[r²SCAN] In2NbVO8 (indium niobium vanadium oxide) (P2): ΘD (elastic) = 465.6 K